Simulation summary

- Ba2CaMgSi2 [Pmc21]: r2SCAN total magnetic moment per atom 0.0 μB per atom
- TiO2 [P-31m]: r2SCAN total magnetic moment per atom 0.0 μB per atom
- InHg2AgTe4 [I-4]: r2SCAN+rVV10 total magnetic moment per atom 0.0 μB per atom
- Si3PCl [C2/m]: r2SCAN+rVV10 total magnetic moment per atom 0.0 μB per atom
- Ca2TiF6 [P-3m1]: r2SCAN+U (remark: the magnetic order is undecided) total magnetic moment per atom 0.2 μB per atom
- Zr8Cr7Si15 [C2]: r2SCAN total magnetic moment per atom 0.0 μB per atom
- MnLaF6 [P-1]: HSE06 total magnetic moment per atom 0.0 μB per atom
- VTi2Li2N5 [P-1]: r2SCAN total magnetic moment per atom 0.0 μB per atom
- Sn2Cu2O5 [P-1]: r2SCAN+rVV10 total magnetic moment per atom 0.0 μB per atom
- Ti4Co8Sn3Si [I4/mmm]: r2SCAN total magnetic moment per atom 0.5 μB per atom
- WHfPa [P3m1]: r2SCAN total magnetic moment per atom 0.0 μB per atom
- PmS2 [P21/c]: r2SCAN (remark: 4f moments left out) total magnetic moment per atom 0.0 μB per atom
- AgBa2C [C2/m]: r2SCAN total magnetic moment per atom 0.0 μB per atom
- AgMoPO4F2 [P-1]: r2SCAN+rVV10 total magnetic moment per atom 0.0 μB per atom
- RuMn3N [Pm-3m]: r2SCAN total magnetic moment per atom 0.0 μB per atom
- VCuO2 [R-3m]: r2SCAN+rVV10 (remark: the magnetic order is undecided) total magnetic moment per atom 0.0 μB per atom